1. Ir(CH2CHCH2)3(ads) → Ir(CH2CHCH2)2(CH2CHCH)(ads) + H(ads) on the Ir(211) surface: optB88-vdW//rev-vdW-DF2 (remark: the same calculation in rev-vdW-DF2 missed its lab check) reaction barrier measured from the adsorbed reactant 0.18 eV, transition-state energy referenced to the vapour-phase reactant -5.14 eV
2. reaction AlH(acac)* → Al(acac)* + H* on Al/Co-terminated CoAl(110), acac: acetylacetonate: optB88-vdW//rev-vdW-DF2 (remark: the same calculation in rev-vdW-DF2 missed its lab check) reaction barrier measured from the adsorbed reactant 0.03 eV
3. reaction RuCp2* → Ru(Cp)* + (Cp)* on Ru(10-15): RPBE//rev-vdW-DF2 (remark: DFT didn't follow the whole path) reaction barrier measured from the adsorbed reactant 0.13 eV, transition-state energy referenced to the vapour-phase reactant -0.49 eV
4. the reaction CHCHCHCCH* → CHCCHCHC* + H* on Cu(111): r2SCAN+rVV10//rev-vdW-DF2 (remark: the same calculation in rev-vdW-DF2 missed its lab check) reaction barrier measured from the adsorbed reactant 1.09 eV
5. elementary step SiI2N(C(CH3)(NCH3))(CH3)* → SiI2* + Me-amd* on CoSi(100) with mixed Co/Si termination, Me-amd: N,N'-dimethylacetamidinate: optB88-vdW//rev-vdW-DF2 (remark: the same calculation in rev-vdW-DF2 missed its lab check; further bonds break past the saddle) reaction barrier measured from the adsorbed reactant 0.12 eV
6. CH2CCH2(a) → CH2CCH(a) + H(a) on IrAl(110)-Al/Ir: RPBE//rev-vdW-DF2 reaction barrier measured from the adsorbed reactant 0.54 eV, transition-state energy referenced to the vapour-phase reactant -0.27 eV
7. (CH3)3CNH2(ads) → CH3C(CH2)(CH3)NH2(ads) + H(ads) on the Rh(111) surface: rev-vdW-DF2 (remark: this method missed its lab check) reaction barrier measured from the adsorbed reactant 0.64 eV, transition-state energy referenced to the vapour-phase reactant -0.80 eV
8. elementary step *Ta(N(CH3)2)5 → *Ta(N(CH3)2)4 + *N(CH3)2 over the Si-terminated TaSi2 (10-12) facet: optB88-vdW//rev-vdW-DF2 (remark: the same calculation in rev-vdW-DF2 missed its lab check) reaction barrier measured from the adsorbed reactant 0.49 eV, transition-state energy referenced to the vapour-phase reactant -0.70 eV
9. the reaction Al(CH3)F* → AlF* + CH3* on Al-terminated Al3Ta(110): rev-vdW-DF2 (remark: this method missed its lab check; the saddle has no imaginary mode on a rigid slab) reaction barrier measured from the adsorbed reactant 0.90 eV
10. CH2C(O)CHCC* dissociation to CCCHCO* + CH2* on CoSi2(111)-Si: RPBE//rev-vdW-DF2 reaction barrier measured from the adsorbed reactant 1.27 eV
11. reaction Al(dmap)I* → Al(dmap)* + I* on Al-terminated θ-CuAl2(001), dmap: 1-dimethylamino-2-propoxide: RPBE//rev-vdW-DF2 reaction barrier measured from the adsorbed reactant 0.34 eV
12. surface reaction AlClI2* → AlI2* + Cl* on the Al-terminated γ-TiAl(110) surface: rev-vdW-DF2 (remark: this method missed its lab check) reaction barrier measured from the adsorbed reactant 0.16 eV, transition-state energy referenced to the vapour-phase reactant -2.07 eV
13. CH2CH* dissociation to CH2C* and H* on Mo/Si-terminated t-MoSi2(110): RPBE//rev-vdW-DF2 reaction barrier measured from the adsorbed reactant 0.71 eV
14. cyclo[CH(CH2CH3)CH2CH2CH2CH2]* → cyclo[C(CH2CH3)CH2CH2CH2CH2]* + H* on δ-Ni2Si(100) with Ni termination, lattice axes ordered b < a < c: optB88-vdW//rev-vdW-DF2 (remark: the same calculation in rev-vdW-DF2 missed its lab check) reaction barrier measured from the adsorbed reactant 1.02 eV, transition-state energy referenced to the vapour-phase reactant 0.03 eV
15. the reaction NH2NH* → NH2* + NH* on Mo/N-terminated β-Mo2N(001): RPBE//rev-vdW-DF2 reaction barrier measured from the adsorbed reactant 0.57 eV
16. the reaction TiH(NH)F* → TiHF* + NH* on N/Ti-terminated TiN(100): RPBE//rev-vdW-DF2 (remark: the saddle has no imaginary mode on a rigid slab) reaction barrier measured from the adsorbed reactant 2.32 eV
17. reaction Al(Me-amd)* → Al* + Me-amd* on Al/Sc-terminated Al3Sc(111), Me-amd: N,N'-dimethylacetamidinate: r2SCAN+rVV10//rev-vdW-DF2 (remark: the same calculation in rev-vdW-DF2 missed its lab check) reaction barrier measured from the adsorbed reactant 0.72 eV
18. reaction Ti(N(CH3)2)3(Cp)* → Ti(CH3NCH2)(N(CH3)2)2(Cp)* + H* on Al-terminated Al3Ti(110): rev-vdW-DF2 (remark: this method missed its lab check) reaction barrier measured from the adsorbed reactant 1.22 eV, transition-state energy referenced to the vapour-phase reactant 0.12 eV
19. SiH3OH* dissociation into SiH3* and OH* on Mo(111): rev-vdW-DF2 (remark: this method missed its lab check; it probably has a faster way to split; only an estimate, as no saddle converged) reaction barrier measured from the adsorbed reactant 0.13 eV, transition-state energy referenced to the vapour-phase reactant -1.69 eV
20. CHCCH* dissociation to CHC* + CH* on RuAl(100)-Al: r2SCAN+rVV10//rev-vdW-DF2 (remark: the same calculation in rev-vdW-DF2 missed its lab check) reaction barrier measured from the adsorbed reactant 1.34 eV
21. reaction Ru(tmm)(CO)2* → Ru(tmm)(CO)* + CO* on Ru/Si-terminated CsCl-type RuSi(110), tmm: trimethylenemethane: RPBE//rev-vdW-DF2 reaction barrier measured from the adsorbed reactant 0.35 eV
22. SiH3(ads) → SiH2(ads) + H(ads) on the Ni(111) surface: optB88-vdW//rev-vdW-DF2 (remark: the same calculation in rev-vdW-DF2 missed its lab check) reaction barrier measured from the adsorbed reactant 0.04 eV
23. NiSi(111), Ni/Si-terminated: cyclo[C(CCH2)CCHCHCH]* → cyclo[C(CCH)CCHCHCH]* + H*: optB88-vdW//rev-vdW-DF2 (remark: the same calculation in rev-vdW-DF2 missed its lab check) reaction barrier measured from the adsorbed reactant 1.10 eV
24. splitting of adsorbed CH3 into adsorbed CH2 and one hydrogen adatom on the nitrogen-terminated (10-11) plane of epsilon-phase TaN: optB88-vdW//rev-vdW-DF2 (remark: the same calculation in rev-vdW-DF2 missed its lab check) reaction barrier measured from the adsorbed reactant 0.62 eV